At the r2SCAN level, the (10-1) surface of Y9Co8Al7 (Pm) shows a surface energy γ of 1.32 J/m². According to r2SCAN+rVV10, Cs6ZnAs2Te (R-3m) has a net magnetic moment μ of 0.00 μB/atom. According to HSE06, Sr2BeTiO5 (Imma) has a calculated energy gap of 3.08 eV. According to r2SCAN, SrY2Sc2Si2S (P4/nmm) has a density of 3.82 g cm⁻³, a formation energy with respect to competing phases of 29 meV per atom, a cohesive energy per atom of 4.94 eV atom⁻¹ and a density of states at the Fermi energy of 0.57 per eV per atom. At the HSE06 level, NaSr2Mg2O2F5 (I4/mmm) shows a calculated minimum vertical gap between the valence and conduction bands of 5.74 eV. According to r2SCAN+rVV10, trigonal elemental selenium has a net magnetic moment μ of 0.00 μB/atom. According to r2SCAN, the (110) surface of CuAlSi2N4 (I-4) has an IP of 5.10 eV. According to r2SCAN, ZrVGe (P4/nmm) has a density of 7.00 g cm⁻³, a cohesive energy per atom of 5.50 eV atom⁻¹ and a density of states at the Fermi energy of 0.433 per eV per atom. According to r2SCAN, the (01-12) surface of Na4Sn2Ge3O12 (R-3c) has an IP of 5.87 eV. At the HSE06 level, Ho2Si2O7 (P21/c) (remark: 4f levels left out) shows a calculated energy gap of 6.88 eV. According to r2SCAN+rVV10, K2SbAsF10 (P1) has a G-modulus of 9 GPa and a Young's modulus of 23 GPa. At the r2SCAN level, Sr5GdCuMg5O12 (P21/m) shows a volume per atom of 13.1 Å3/atom.